Relaxed structures from a DFT study of Mo on Si's site near the interface of amorphous SiO2 on monolayer MoS2

They can include metastable forms and reference structures, such as a clean host or a free molecule. Learned potentials proposed many of the starting structures, and made any amorphous part.

A periodic cell (H8Mo17O86S32Si40, charge -1, net moment 1 μB), relaxed in r2SCAN+rVV10:
183
Lattice="12.6898 0 0 0 10.9897 0 0 0 22.2049" pbc="T T T"
S 0.475 0.135 1.377
S 3.652 0.137 1.369
S 6.83 0.137 1.373
S 10.001 0.133 1.382
S 2.067 2.886 1.376
S 5.245 2.88 1.377
S 8.419 2.881 1.383
S 11.585 2.885 1.382
S 0.482 5.628 1.387
S 3.653 5.619 1.375
S 6.829 5.62 1.394
S 10.016 5.622 1.399
S 2.06 8.376 1.385
S 5.244 8.372 1.378
S 8.421 8.373 1.379
S 11.579 8.376 1.394
Mo 0.483 1.964 2.93
Mo 3.654 1.965 2.924
Mo 6.829 1.962 2.933
Mo 10.001 1.963 2.938
Mo 2.073 4.713 2.937
Mo 5.234 4.708 2.933
Mo 8.425 4.707 2.942
Mo 11.588 4.713 2.944
Mo 3.651 7.444 2.925
Mo 0.479 7.457 2.943
Mo 6.837 7.457 2.931
Mo 9.996 7.451 2.943
Mo 2.065 10.217 2.927
Mo 5.24 10.217 2.923
Mo 8.408 10.205 2.93
Mo 11.585 10.214 2.941
S 0.487 0.138 4.488
S 3.653 0.14 4.476
S 6.824 0.132 4.484
S 9.989 0.128 4.483
S 2.072 2.877 4.484
S 5.239 2.876 4.484
S 8.415 2.874 4.494
S 11.594 2.883 4.478
S 0.485 5.628 4.501
S 3.657 5.626 4.489
S 6.828 5.624 4.486
S 10.002 5.624 4.502
S 2.074 8.381 4.481
S 5.241 8.371 4.46
S 8.41 8.376 4.491
S 11.583 8.376 4.496
H 4.982 9.1 6.59
H 11.677 6.499 6.978
O 11.244 1.329 7.098
O 4.737 9.705 7.303
H 10.956 0.466 7.412
O 11.092 3.901 7.707
H 10.36 8.329 7.735
O 11.138 6.568 7.776
O 9.841 9.145 7.829
O 0.752 2.658 7.946
Si 11.807 2.492 8.051
O 7.317 9.822 8.056
Si 5.769 10.078 8.472
Si 10.952 5.207 8.659
Si 8.547 9.066 8.793
O 5.465 0.624 8.886
O 3.226 2.076 8.914
Si 1.665 2.268 9.238
O 8.18 7.54 9.185
O 9.472 5.261 9.309
O 5.604 3.14 9.492
O 6.761 5.391 9.548
Si 4.684 1.826 9.596
O 11.505 2.162 9.634
O 1.043 0.854 9.812
O 12.108 5.091 9.789
O 5.561 9.162 9.793
Si 8.185 6.087 9.856
O 8.823 9.832 10.193
Si 5.668 4.507 10.34
O 4.204 5.173 10.326
O 1.426 3.41 10.388
Si 12.256 1.009 10.493
O 1.762 6.005 10.485
O 11.308 10.687 10.487
Si 0.693 4.817 10.731
O 3.71 7.671 10.845
Si 3.233 6.178 11.116
Si 4.633 8.944 11.075
Si 9.808 10.674 11.121
O 9.274 1.225 11.22
O 4.496 1.621 11.198
O 3.623 10.189 11.299
O 8.244 6.051 11.479
O 6.001 4.33 11.928
O 12.549 1.43 12.036
O 10.688 5.935 12.054
Si 3.867 0.524 12.198
O 9.254 3.648 12.317
O 0.302 4.923 12.321
O 5.6 8.78 12.376
O 7.106 2.087 12.452
Si 8.734 2.116 12.462
Si 9.264 5.279 12.456
O 0.856 10.031 12.556
O 9.827 10.057 12.626
O 3.212 5.907 12.726
O 2.467 1.106 12.751
O 12.674 7.545 12.793
Si 0.936 0.624 12.938
Si 12.021 6.072 12.952
Si 6.188 3.248 13.107
O 4.895 0.086 13.378
Si 0.806 8.728 13.51
Si 5.892 9.81 13.6
O 7.42 10.299 13.649
O 9.181 1.301 13.81
O 4.78 2.756 13.756
O 2.333 8.202 13.753
Si 8.981 10.664 13.887
O 8.994 5.663 13.995
Si 2.884 6.71 14.091
O 7.028 3.824 14.383
O 0.513 0.824 14.476
O 11.559 5.928 14.5
O 0.148 9.227 14.921
O 1.715 5.996 14.981
O 4.238 6.796 14.984
O 5.574 9.075 14.994
Si 10.068 6.029 15.152
Si 4.194 2.807 15.272
O 2.98 3.841 15.299
O 9.527 10.053 15.257
Si 0.365 10.677 15.624
O 9.606 7.471 15.694
O 3.656 1.366 15.763
Si 4.899 7.938 15.914
Si 6.924 3.57 15.984
Si 1.955 4.815 16.064
O 5.352 3.315 16.291
O 10.052 4.913 16.323
Si 9.395 8.915 16.412
O 7.777 2.259 16.45
O 0.647 3.955 16.51
O 1.746 10.655 16.461
O 11.873 0.166 16.568
O 7.498 4.825 16.835
O 3.759 8.656 16.823
Si 2.762 0.8 16.985
O 6.005 7.358 16.959
O 7.896 9.119 17.04
O 2.605 5.412 17.434
Si 8.982 4.826 17.538
O 10.467 9.061 17.561
O 1.96 2.002 17.705
O 9.724 0.989 17.759
Si 11.311 0.803 17.935
Si 8.496 2.017 17.904
Si 0.711 3.038 17.868
Si 6.793 8.386 17.968
O 3.721 0.066 18.058
O 12.033 2.251 18.149
Si 4.017 9.471 18.207
O 0.468 8.2 18.308
O 9.102 3.451 18.375
O 9.281 6.093 18.454
O 5.609 9.367 18.552
H 6.956 0.695 18.895
O 7.424 1.527 19.006
Si 2.339 5.109 19.025
O 1.11 4.034 19.088
Mo 11.579 8.933 19.15
O 11.671 10.834 19.206
O 7.519 7.79 19.27
O 2.985 8.851 19.299
Si 1.602 8.029 19.477
H 4.013 3.715 19.605
Si 8.888 7.02 19.722
O 3.668 4.594 19.774
O 1.936 6.486 19.766
O 10.172 7.968 20.044
O 0.628 8.68 20.648
O 8.557 6.056 20.96
H 7.768 6.159 21.503
H 0.796 8.668 21.605

A periodic cell (H8Mo17O86S32Si40, charge +1, net moment 1 μB), relaxed in r2SCAN+rVV10:
183
Lattice="12.6898 0 0 0 10.9897 0 0 0 22.2049" pbc="T T T"
S 0.69 0.049 1.405
S 3.865 0.049 1.403
S 10.208 0.048 1.408
S 7.036 0.05 1.409
S 2.28 2.798 1.405
S 5.453 2.793 1.411
S 8.626 2.793 1.412
S 11.795 2.798 1.407
S 0.695 5.541 1.41
S 3.863 5.535 1.407
S 7.03 5.531 1.428
S 10.22 5.533 1.42
S 2.277 8.289 1.403
S 5.453 8.289 1.406
S 8.624 8.293 1.409
S 11.798 8.291 1.415
Mo 0.695 1.881 2.961
Mo 3.865 1.879 2.961
Mo 7.039 1.878 2.97
Mo 10.212 1.878 2.968
Mo 2.28 4.625 2.967
Mo 5.444 4.621 2.971
Mo 8.631 4.62 2.971
Mo 11.8 4.629 2.968
Mo 0.697 7.371 2.967
Mo 3.864 7.368 2.957
Mo 7.042 7.373 2.963
Mo 10.206 7.368 2.965
Mo 2.279 10.125 2.96
Mo 5.449 10.125 2.962
Mo 8.621 10.119 2.964
Mo 11.796 10.126 2.967
S 7.034 0.045 4.525
S 10.201 0.042 4.516
S 0.694 0.052 4.522
S 3.861 0.052 4.517
S 2.28 2.792 4.522
S 5.448 2.789 4.527
S 8.628 2.79 4.531
S 11.803 2.801 4.511
S 0.694 5.543 4.529
S 3.862 5.543 4.525
S 7.038 5.54 4.524
S 10.211 5.541 4.528
S 2.283 8.293 4.517
S 5.452 8.284 4.506
S 8.622 8.287 4.524
S 11.795 8.289 4.521
H 4.881 8.81 6.845
O 11.197 1.361 7.092
H 11.879 6.689 7.293
H 10.83 0.542 7.442
O 4.652 9.588 7.364
O 11.021 3.945 7.697
H 10.274 8.344 7.733
O 11.072 6.622 7.814
O 9.738 9.154 7.776
O 0.678 2.708 7.947
O 7.232 9.846 8.039
Si 11.735 2.538 8.054
Si 5.693 10.088 8.492
Si 10.874 5.239 8.668
O 5.34 0.648 8.77
Si 8.463 9.082 8.769
O 3.144 2.125 8.899
O 8.082 7.558 9.15
Si 1.589 2.31 9.241
O 9.379 5.287 9.274
O 5.549 3.136 9.475
O 6.665 5.413 9.522
Si 4.606 1.837 9.555
O 11.417 2.193 9.627
O 0.964 0.895 9.809
O 12.03 5.109 9.794
Si 8.089 6.108 9.828
O 5.555 9.27 9.883
O 8.766 9.835 10.168
Si 5.587 4.51 10.315
O 4.105 5.139 10.301
O 1.35 3.443 10.398
Si 12.175 1.044 10.488
O 1.686 6.042 10.474
O 11.239 10.713 10.483
Si 0.621 4.85 10.734
O 3.701 7.658 10.757
O 4.442 1.576 11.15
Si 3.171 6.19 11.078
Si 4.561 8.95 11.096
Si 9.734 10.687 11.1
O 9.189 1.234 11.198
O 3.509 10.159 11.325
O 8.16 6.072 11.451
O 5.926 4.352 11.905
O 12.461 1.472 12.033
O 10.604 5.963 12.043
Si 3.78 0.523 12.172
O 9.172 3.666 12.283
O 0.229 4.97 12.325
O 7.021 2.103 12.425
Si 8.647 2.137 12.428
Si 9.18 5.295 12.42
O 5.469 8.755 12.438
O 0.772 10.078 12.547
O 9.733 10.072 12.612
O 2.393 1.151 12.711
O 3.16 5.954 12.696
O 12.582 7.593 12.78
Si 0.866 0.673 12.915
Si 11.938 6.116 12.935
Si 6.106 3.267 13.078
O 4.797 0.106 13.374
Si 0.732 8.767 13.484
Si 5.78 9.828 13.617
O 7.315 10.306 13.639
O 4.696 2.784 13.73
O 2.257 8.239 13.727
O 9.082 1.324 13.788
Si 8.869 10.694 13.845
O 8.903 5.663 13.968
Si 2.814 6.749 14.056
O 6.95 3.83 14.364
O 0.476 0.873 14.47
O 11.468 5.99 14.49
O 1.64 6.03 14.944
O 0.09 9.263 14.911
O 4.155 6.838 14.977
O 5.486 9.137 15.047
Si 9.972 6.036 15.115
Si 4.113 2.829 15.243
O 9.393 10.082 15.243
O 2.916 3.881 15.298
Si 0.312 10.716 15.595
O 3.56 1.391 15.733
O 9.457 7.467 15.685
Si 4.807 7.966 15.921
Si 6.839 3.575 15.957
Si 1.88 4.859 16.032
O 5.273 3.313 16.277
O 9.98 4.947 16.313
Si 9.24 8.919 16.333
O 7.695 2.266 16.442
O 11.779 0.182 16.524
O 0.582 3.984 16.495
O 1.65 10.696 16.502
O 7.418 4.828 16.82
O 3.662 8.646 16.861
Si 2.699 0.838 16.977
O 5.929 7.383 16.963
O 7.846 9.125 17.144
O 2.501 5.483 17.411
Si 8.9 4.829 17.508
O 10.434 9.035 17.45
O 1.917 2.044 17.717
O 9.653 1.011 17.753
Si 11.242 0.876 17.86
Si 8.41 2.037 17.891
Si 0.67 3.079 17.854
O 3.677 0.097 18.034
Si 6.681 8.385 18.008
O 11.994 2.272 18.148
O 0.316 8.322 18.232
Si 3.912 9.499 18.216
O 9.039 3.464 18.359
O 9.184 6.094 18.455
O 5.494 9.344 18.612
H 6.732 0.838 18.811
O 7.366 1.532 19.011
Si 2.224 5.199 18.996
Mo 11.403 8.972 19.008
O 1.037 4.081 19.078
O 11.56 10.811 19.121
O 7.417 7.765 19.314
O 2.805 8.952 19.296
Si 1.44 8.113 19.435
H 4.013 3.968 19.574
O 1.72 6.569 19.71
Si 8.787 7.003 19.714
O 3.56 4.785 19.793
O 10.111 8.022 19.909
O 0.353 8.738 20.547
O 8.663 6.176 21.067
H 7.834 6.046 21.545
H 0.367 8.701 21.518

A periodic cell (H8Mo17O86S32Si40, net moment 2 μB), relaxed in r2SCAN+rVV10:
183
Lattice="12.6898 0 0 0 10.9897 0 0 0 22.2049" pbc="T T T"
S 0.591 1.599 1.479
S 3.76 1.607 1.493
S 6.924 1.611 1.489
S 10.101 1.603 1.472
S 8.508 4.348 1.507
S 2.182 4.356 1.492
S 5.35 4.356 1.513
S 11.691 4.351 1.482
S 0.586 7.091 1.505
S 3.781 7.091 1.529
S 6.926 7.093 1.516
S 10.101 7.091 1.493
S 2.181 9.84 1.495
S 5.345 9.843 1.497
S 8.514 9.835 1.484
S 11.693 9.836 1.48
Mo 2.172 0.686 3.04
Mo 5.345 0.689 3.043
Mo 8.513 0.684 3.024
Mo 11.687 0.683 3.026
Mo 0.589 3.431 3.031
Mo 10.102 3.433 3.032
Mo 11.685 6.178 3.042
Mo 0.588 8.928 3.04
Mo 10.105 8.926 3.037
Mo 3.757 3.434 3.052
Mo 6.932 3.43 3.06
Mo 2.175 6.18 3.054
Mo 5.352 6.178 3.078
Mo 8.521 6.18 3.053
Mo 3.762 8.932 3.058
Mo 6.932 8.932 3.051
S 0.58 1.6 4.575
S 3.756 1.599 4.598
S 6.937 1.592 4.596
S 10.094 1.601 4.56
S 2.166 4.343 4.598
S 5.345 4.338 4.616
S 8.528 4.344 4.604
S 11.693 4.343 4.582
S 0.581 7.097 4.599
S 3.757 7.1 4.617
S 6.944 7.105 4.616
S 10.11 7.098 4.591
S 2.169 9.849 4.599
S 11.689 9.847 4.582
S 5.353 9.856 4.596
S 8.526 9.851 4.588
O 11.459 0.853 7.108
H 10.652 0.355 7.268
H 4.476 7.948 7.317
O 9.561 8.384 7.53
O 4.457 8.884 7.53
H 12.064 6.321 7.592
H 10.162 7.622 7.607
O 11.045 3.466 7.725
O 11.162 6.136 7.873
O 7.112 9.151 7.878
O 0.764 2.312 7.96
Si 11.834 2.096 8.07
Si 5.637 9.489 8.463
O 5.336 0.085 8.569
Si 8.393 8.49 8.637
Si 10.934 4.751 8.721
O 3.204 1.624 8.865
Si 1.66 1.824 9.24
O 9.436 4.819 9.305
O 8.053 7.047 9.289
O 5.644 2.534 9.432
Si 4.672 1.25 9.463
O 11.482 1.732 9.624
O 6.734 4.83 9.552
O 1.003 0.397 9.729
O 12.115 4.6 9.811
Si 8.124 5.572 9.91
O 5.661 8.839 9.943
O 8.796 9.471 9.85
Si 5.649 3.895 10.304
O 4.154 4.499 10.26
Si 12.217 0.524 10.428
O 1.429 2.921 10.427
O 11.262 10.211 10.36
O 1.776 5.514 10.469
O 3.899 7.032 10.603
Si 0.703 4.333 10.763
Si 9.731 10.192 10.922
O 4.545 0.883 11.029
Si 3.285 5.617 11.031
O 9.228 0.745 11.09
Si 4.64 8.357 11.087
O 3.516 9.5 11.308
O 8.201 5.495 11.525
O 5.962 3.736 11.89
O 12.508 0.903 11.976
O 10.655 5.36 12.089
Si 3.829 10.889 12.087
O 9.207 3.098 12.318
O 0.308 4.441 12.341
O 7.072 1.507 12.395
Si 8.697 1.56 12.389
O 5.503 8.134 12.444
O 9.647 9.471 12.374
O 2.449 0.589 12.543
Si 9.228 4.721 12.502
O 0.808 9.508 12.465
O 3.302 5.444 12.647
Si 0.937 0.101 12.832
O 12.585 7.038 12.787
Si 11.985 5.548 12.988
Si 6.154 2.655 13.072
O 4.834 10.504 13.298
Si 0.768 8.22 13.444
O 2.296 7.681 13.65
Si 5.804 9.238 13.61
O 7.339 9.705 13.617
O 9.16 0.683 13.687
O 4.744 2.151 13.694
Si 8.915 10.053 13.72
O 8.973 5.094 14.047
Si 2.872 6.206 14.012
O 6.992 3.23 14.345
O 0.633 0.33 14.386
O 11.531 5.384 14.536
O 1.68 5.442 14.818
O 0.147 8.75 14.852
O 4.164 6.305 14.986
O 5.436 8.605 15.034
O 9.556 9.399 15.027
Si 4.141 2.219 15.208
O 2.984 3.316 15.198
Si 10.047 5.464 15.21
Si 0.326 10.216 15.53
O 3.543 0.802 15.698
O 9.597 6.899 15.777
Si 6.886 2.958 15.945
Si 1.925 4.283 15.929
Si 4.8 7.433 15.947
O 5.314 2.677 16.238
Si 9.324 8.415 16.294
O 11.718 10.741 16.286
O 7.762 1.659 16.402
O 0.623 3.412 16.365
O 10.013 4.363 16.395
O 1.591 10.19 16.533
O 7.438 4.218 16.807
O 7.792 8.673 16.797
O 3.678 8.12 16.9
Si 2.685 0.301 16.981
O 5.955 6.864 16.952
O 2.555 4.917 17.285
O 10.259 8.693 17.544
Si 8.894 4.224 17.563
O 1.967 1.565 17.685
O 12.529 7.352 17.694
Si 11.322 0.27 17.765
O 9.721 0.429 17.774
Si 0.672 2.56 17.767
Si 6.786 7.962 17.847
Si 8.45 1.399 17.871
O 12.015 1.729 18.022
O 3.659 10.56 18.038
Si 3.999 8.989 18.24
O 8.996 2.842 18.39
O 5.628 8.948 18.467
O 9.108 5.43 18.575
H 6.812 0.089 18.712
Mo 11.695 8.285 18.803
O 7.357 0.853 18.928
Si 2.247 4.69 18.875
O 11.894 10.208 18.858
O 1.002 3.623 18.951
O 7.642 7.446 19.108
H 3.992 3.35 19.275
O 3.115 8.41 19.452
O 3.568 4.132 19.637
O 1.861 6.061 19.596
Si 8.935 6.613 19.65
O 10.339 7.396 19.846
O 0.448 8.217 20.13
Si 1.925 7.565 20.197
O 8.561 6.042 21.124
H 7.683 5.66 21.207
H 2.342 7.496 21.601

A periodic cell (H8Mo17O86S32Si40, charge -2), relaxed in r2SCAN+rVV10:
183
Lattice="12.6898 0 0 0 10.9897 0 0 0 22.2049" pbc="T T T"
S 0.134 0.316 1.544
S 3.296 0.32 1.536
S 6.479 0.321 1.527
S 9.65 0.314 1.532
S 1.72 3.074 1.538
S 4.891 3.065 1.534
S 8.067 3.066 1.535
S 11.238 3.074 1.539
S 3.299 5.809 1.536
S 6.487 5.803 1.53
S 4.883 8.559 1.528
S 8.075 8.559 1.527
S 11.235 8.555 1.542
S 0.132 5.819 1.555
S 9.672 5.804 1.563
S 1.695 8.577 1.568
Mo 6.477 2.148 3.087
Mo 9.648 2.145 3.086
Mo 0.133 2.155 3.087
Mo 3.306 2.151 3.089
Mo 1.723 4.899 3.101
Mo 4.89 4.896 3.086
Mo 8.073 4.893 3.095
Mo 11.237 4.897 3.11
Mo 3.289 7.639 3.086
Mo 6.487 7.64 3.071
Mo 9.647 7.641 3.097
Mo 0.126 7.651 3.109
Mo 1.722 10.395 3.107
Mo 4.891 10.402 3.079
Mo 8.058 10.386 3.082
Mo 11.228 10.39 3.092
S 0.129 0.322 4.636
S 3.317 0.324 4.647
S 6.477 0.316 4.638
S 9.634 0.312 4.638
S 1.724 3.064 4.642
S 4.895 3.067 4.641
S 8.065 3.06 4.644
S 11.235 3.061 4.632
S 3.313 5.813 4.645
S 6.48 5.815 4.634
S 4.896 8.556 4.604
S 8.054 8.557 4.635
S 0.135 5.816 4.665
S 9.645 5.813 4.661
S 1.722 8.562 4.659
S 11.229 8.564 4.651
H 11.825 0.904 6.545
H 4.722 8.974 6.742
H 11.874 6.465 6.976
O 11.351 1.277 7.302
O 9.699 8.777 7.537
H 10.316 8.027 7.597
O 4.624 9.218 7.675
O 11.168 3.933 7.76
O 11.322 6.577 7.763
O 0.865 2.732 7.939
O 7.28 9.656 7.905
Si 11.925 2.546 8.093
Si 5.798 9.964 8.476
O 5.488 0.567 8.562
Si 8.55 8.953 8.636
Si 11.09 5.256 8.69
O 3.341 2.11 8.833
Si 1.794 2.306 9.209
O 9.619 5.368 9.343
O 8.138 7.542 9.333
Si 4.802 1.72 9.44
O 5.783 2.996 9.44
O 6.909 5.272 9.559
O 11.654 2.25 9.686
O 1.17 0.887 9.76
O 12.268 5.145 9.796
Si 8.271 6.064 9.923
O 8.991 9.912 9.858
O 5.822 9.398 9.994
Si 5.805 4.359 10.298
O 4.312 4.966 10.264
O 1.581 3.435 10.373
O 11.45 10.697 10.393
Si 12.383 1.022 10.454
O 1.942 6.019 10.478
O 4.101 7.498 10.604
Si 0.855 4.842 10.727
Si 9.909 10.659 10.914
O 4.643 1.343 11.006
Si 3.456 6.098 11.025
O 9.389 1.207 11.082
Si 4.809 8.835 11.097
O 3.65 9.939 11.352
O 8.334 5.971 11.544
O 6.114 4.196 11.889
O 12.682 1.388 12.008
Si 3.977 0.357 12.09
O 10.794 5.822 12.09
O 9.346 3.562 12.306
O 0.459 4.914 12.313
O 7.224 1.957 12.367
Si 8.85 2.02 12.373
O 9.821 9.946 12.376
Si 9.367 5.185 12.502
O 5.671 8.592 12.455
O 0.95 9.97 12.481
O 2.608 1.035 12.598
O 3.47 5.92 12.644
O 0.032 7.499 12.788
Si 1.088 0.56 12.861
Si 12.131 6.003 12.977
Si 6.31 3.1 13.053
O 5.024 10.978 13.273
Si 0.905 8.676 13.451
Si 5.976 9.705 13.607
O 7.513 10.16 13.627
O 9.31 1.156 13.68
O 4.902 2.586 13.665
O 2.43 8.136 13.661
Si 9.09 10.52 13.722
Si 3.027 6.667 14.011
O 9.123 5.541 14.052
O 7.146 3.663 14.331
O 0.765 0.774 14.413
O 11.684 5.821 14.527
O 1.845 5.878 14.807
O 0.277 9.194 14.857
O 4.319 6.78 14.983
O 5.579 9.088 15.03
O 9.744 9.878 15.025
O 3.097 3.708 15.114
Si 4.285 2.644 15.172
Si 10.202 5.927 15.208
Si 0.467 10.649 15.554
O 3.706 1.224 15.677
O 9.769 7.377 15.737
Si 7.026 3.401 15.933
Si 2.08 4.688 15.888
Si 4.957 7.909 15.946
O 5.447 3.129 16.202
O 11.877 0.19 16.325
O 0.759 3.852 16.332
Si 9.51 8.888 16.297
O 7.899 2.104 16.399
O 10.151 4.839 16.402
O 1.758 10.612 16.52
O 7.954 9.144 16.741
O 7.572 4.667 16.783
O 6.12 7.343 16.939
O 3.837 8.59 16.9
Si 2.837 0.738 16.962
O 2.775 5.261 17.231
O 2.104 2.007 17.635
Si 9.019 4.695 17.562
O 10.41 9.148 17.557
Si 0.808 3.002 17.739
O 0.047 7.824 17.68
Si 11.471 0.698 17.81
O 9.868 0.889 17.782
Si 6.961 8.455 17.816
Si 8.596 1.855 17.872
O 3.81 0.039 18.034
O 12.155 2.179 18.015
Si 4.171 9.46 18.242
O 9.13 3.305 18.375
O 5.807 9.455 18.415
O 9.198 5.902 18.565
H 6.995 0.512 18.746
Si 2.438 5.098 18.827
Mo 11.897 8.717 18.821
O 7.494 1.316 18.922
O 1.165 4.065 18.912
O 12.051 10.672 18.914
O 7.809 7.964 19.082
O 2.095 6.519 19.438
H 4.006 3.619 19.451
O 3.328 8.871 19.462
O 3.725 4.519 19.626
Si 9.075 7.095 19.653
O 10.503 7.81 19.846
Si 2.149 7.964 20.182
O 0.683 8.615 20.166
O 8.623 6.53 21.099
H 7.69 6.367 21.259
H 2.66 7.742 21.532

A periodic cell (H8Mo17O86S32Si40, charge -1, net moment 1 μB), relaxed in r2SCAN+rVV10:
183
Lattice="12.6898 0 0 0 10.9897 0 0 0 22.2049" pbc="T T T"
S 0.24 0.233 1.516
S 3.404 0.237 1.51
S 6.584 0.236 1.502
S 9.763 0.231 1.508
S 1.826 2.986 1.511
S 4.998 2.981 1.504
S 8.177 2.979 1.504
S 11.348 2.986 1.508
S 0.241 5.739 1.52
S 3.404 5.728 1.503
S 6.588 5.719 1.497
S 9.775 5.725 1.519
S 1.8 8.497 1.545
S 4.989 8.478 1.494
S 8.183 8.48 1.496
S 11.347 8.477 1.514
Mo 6.594 7.557 3.04
Mo 0.243 2.068 3.069
Mo 3.415 2.068 3.065
Mo 6.587 2.067 3.061
Mo 9.76 2.064 3.063
Mo 1.829 4.815 3.073
Mo 4.999 4.814 3.059
Mo 8.179 4.811 3.061
Mo 11.347 4.816 3.073
Mo 0.235 7.566 3.086
Mo 3.402 7.559 3.059
Mo 9.757 7.56 3.067
Mo 1.826 10.318 3.085
Mo 4.997 10.313 3.058
Mo 8.169 10.305 3.059
Mo 11.344 10.309 3.075
S 0.24 0.24 4.632
S 3.423 0.242 4.629
S 6.583 0.233 4.618
S 9.744 0.231 4.618
S 1.832 2.982 4.624
S 5.003 2.985 4.62
S 8.174 2.98 4.62
S 11.344 2.988 4.606
S 0.24 5.728 4.639
S 3.418 5.731 4.62
S 6.589 5.733 4.607
S 9.753 5.728 4.628
S 1.83 8.48 4.64
S 5.007 8.463 4.582
S 8.162 8.473 4.613
S 11.334 8.479 4.634
H 4.822 8.787 6.858
O 11.257 1.382 7.123
H 11.919 6.564 7.106
H 11.1 0.492 7.454
O 4.638 9.497 7.482
O 9.797 8.998 7.647
O 11.165 3.945 7.713
H 10.349 8.196 7.652
O 11.235 6.599 7.785
O 0.821 2.685 7.914
O 7.293 9.702 7.909
Si 11.878 2.538 8.062
Si 5.801 10.03 8.462
O 5.508 0.618 8.661
Si 11.042 5.243 8.682
Si 8.556 9.024 8.681
O 3.303 2.097 8.841
Si 1.75 2.286 9.2
O 8.21 7.546 9.242
O 9.562 5.308 9.314
O 5.725 3.076 9.428
Si 4.771 1.782 9.484
O 6.855 5.352 9.544
O 11.603 2.207 9.64
O 1.122 0.866 9.751
O 12.218 5.12 9.78
Si 8.253 6.082 9.893
O 5.771 9.309 9.909
O 8.892 9.943 9.963
Si 5.761 4.433 10.3
O 4.275 5.051 10.257
O 1.521 3.42 10.354
O 11.384 10.697 10.379
Si 12.341 1.011 10.456
O 1.879 6.011 10.464
O 3.958 7.575 10.636
Si 0.803 4.829 10.725
Si 3.381 6.139 11.035
Si 9.865 10.691 10.979
O 9.377 1.25 11.124
O 4.611 1.465 11.061
Si 4.754 8.882 11.073
O 3.658 10.052 11.292
O 8.318 6.021 11.511
O 6.08 4.258 11.885
O 12.634 1.394 12
Si 3.951 0.433 12.11
O 10.768 5.872 12.07
O 9.319 3.617 12.316
O 0.407 4.909 12.307
O 7.193 2.02 12.365
Si 8.818 2.077 12.402
O 5.636 8.656 12.418
O 9.82 10.002 12.446
Si 9.34 5.243 12.492
O 0.93 9.992 12.477
O 2.562 1.074 12.614
O 3.405 5.934 12.646
O 0.036 7.511 12.769
Si 1.046 0.581 12.869
Si 12.104 6.029 12.967
Si 6.274 3.161 13.054
O 4.98 0.025 13.293
Si 0.887 8.696 13.448
Si 5.941 9.74 13.6
O 7.477 10.207 13.621
O 9.258 1.217 13.717
O 4.87 2.639 13.667
O 2.416 8.169 13.664
Si 9.047 10.58 13.772
O 9.084 5.621 14.033
Si 2.989 6.69 14.019
O 7.112 3.722 14.333
O 0.695 0.791 14.414
O 11.647 5.864 14.513
O 1.799 5.915 14.816
O 0.245 9.206 14.851
O 4.29 6.787 14.979
O 5.562 9.085 15.009
O 3.058 3.748 15.119
O 9.679 9.95 15.089
Si 4.253 2.693 15.176
Si 10.166 5.984 15.196
Si 0.436 10.657 15.558
O 3.687 1.266 15.673
O 9.748 7.433 15.739
Si 6.992 3.453 15.936
Si 2.036 4.722 15.895
Si 4.929 7.921 15.937
O 5.412 3.185 16.206
O 0.719 3.88 16.34
Si 9.459 8.924 16.337
O 11.857 0.17 16.363
O 7.863 2.152 16.398
O 10.113 4.882 16.378
O 1.749 10.63 16.494
O 7.542 4.713 16.793
O 7.9 9.158 16.778
Si 2.814 0.763 16.949
O 6.077 7.352 16.946
O 3.806 8.614 16.878
O 2.731 5.296 17.239
O 2.069 2.023 17.626
Si 8.999 4.736 17.552
O 10.342 9.164 17.613
Si 0.776 3.018 17.74
O 0.018 7.883 17.73
Si 11.434 0.716 17.829
O 9.833 0.921 17.772
Si 6.908 8.455 17.842
Si 8.57 1.899 17.864
O 3.785 0.059 18.022
O 12.123 2.196 18.019
Si 4.122 9.475 18.229
O 9.116 3.346 18.366
O 5.751 9.448 18.446
O 9.202 5.942 18.558
H 6.962 0.574 18.738
Si 2.394 5.124 18.831
O 7.47 1.37 18.926
O 1.136 4.073 18.92
Mo 11.841 8.752 18.867
O 11.989 10.708 18.965
O 7.751 7.952 19.111
H 4.078 3.737 19.328
O 3.248 8.891 19.432
O 2.015 6.528 19.463
O 3.694 4.565 19.628
Si 9.04 7.108 19.667
O 10.445 7.845 19.92
Si 2.092 7.984 20.181
O 0.633 8.635 20.246
O 8.569 6.494 21.101
H 7.646 6.235 21.16
H 2.672 7.753 21.509
